compound  functional  remark  result
*MoNF4 + *H → *MoNF3 + *HF over Mo/N-terminated β-phase Mo2N(001)  harmonic transition-state theory on rev-vdW-DF2  this method missed its lab check on barriers  lg(kf/s⁻¹) at 200 °C, site-normalised, unit coverages -2.7; lg(kf/s⁻¹) at 300 °C, site-normalised, unit coverages 0.2; lg(kf/s⁻¹) at 400 °C, site-normalised, unit coverages 2.2; 300 °C reverse rate constant per site at unit coverages, log10(k/s⁻¹) 7.9
bond scission of adsorbed CH3C(C)CH2 that gives CH3C(C)CH* and H* on ruthenium (0001)  harmonic transition-state theory on RPBE//rev-vdW-DF2  -  decadic logarithm of the forward rate coefficient in s⁻¹ at 200 °C 10.4; decadic logarithm of the forward rate coefficient in s⁻¹ at 300 °C 10.9; decadic logarithm of the forward rate coefficient in s⁻¹ at 400 °C 11.2; 300 °C reverse rate constant per site at unit coverages, log10(k/s⁻¹) 8.0
reaction cyclo[C(CH3)(O)CHCHCHCHCH]* → PhMe* + O* on Mo(110)  harmonic transition-state theory on r2SCAN+rVV10//rev-vdW-DF2  the same calculation in rev-vdW-DF2 missed its lab check on barriers  decadic logarithm of the forward rate coefficient in s⁻¹ at 200 °C 11.9; decadic logarithm of the forward rate coefficient in s⁻¹ at 300 °C 12.2; decadic logarithm of the forward rate coefficient in s⁻¹ at 400 °C 12.4; 300 °C reverse rate constant per site at unit coverages, log10(k/s⁻¹) -5.0
bond scission of adsorbed CH3CH that gives CH2CH* and H* on rhodium (111)  harmonic transition-state theory on r2SCAN+rVV10//rev-vdW-DF2  the same calculation in rev-vdW-DF2 missed its lab check on barriers; the slab's lower magnetic state isn't used  decadic logarithm of the forward rate coefficient in s⁻¹ at 200 °C 7.8; decadic logarithm of the forward rate coefficient in s⁻¹ at 300 °C 8.7; decadic logarithm of the forward rate coefficient in s⁻¹ at 400 °C 9.3; 300 °C reverse rate constant per site at unit coverages, log10(k/s⁻¹) 6.8